DFT results

| compound | symmetry | case | theory | remark | result |
|---|---|---|---|---|---|
| Sc6Au5Ga | Cmmm | (010) surface, 14.3 Å film | HISS | doubtful | near-Fermi-level density of states (DOS, window half-width ≈ 0.2 eV) 0.376 states/eV per atom |
| cubic MnRuCoSn | F-43m | - | PBEsol+SOC | - | near-Fermi-level density of states (DOS, window half-width ≈ 0.2 eV) 0.751 states/eV per atom; maximum spin magnetic moment on a single atom 3.110 μ_B; maximum magnitude of the site-projected orbital moment 0.036 μ_B |
| Pu | Fddd | - | DFT-PBEsol | - | near-Fermi-level density of states (DOS, window half-width ≈ 0.2 eV) 1.984 states/eV per atom; mean Fermi speed 2.512 10⁵ m/s |
| orthorhombic Sc₅SbSe₄ | Immm | - | hybrid DFT (HSE06) | - | near-Fermi-level density of states (DOS, window half-width ≈ 0.2 eV) 0.460 states/eV per atom |
| hexagonal Mg₂Ni₃As (10-10) | P6₃/mmc | t_film = 4.3 Å | hybrid DFT (HSE06) | - | near-Fermi-level density of states (DOS, window half-width ≈ 0.2 eV) 0.525 states/eV per atom |
| rhombohedral ScZrN₂ (11-20) | R-3m | t_film = 11.2 Å | hybrid DFT (HSE06) | doubtful | near-Fermi-level density of states (DOS, window half-width ≈ 0.2 eV) 0.268 states/eV per atom |
| VNi2Al | Fm-3m | (110) surface, 4.1 Å film | DFT (r2SCAN) | - | near-Fermi-level density of states (DOS, window half-width ≈ 0.2 eV) 0.686 states/eV per atom |
| rhombohedral CaMgAu₂ (11-20) | R-3m | t_film = 9.3 Å | DFT (r2SCAN) | - | near-Fermi-level density of states (DOS, window half-width ≈ 0.2 eV) 0.410 states/eV per atom |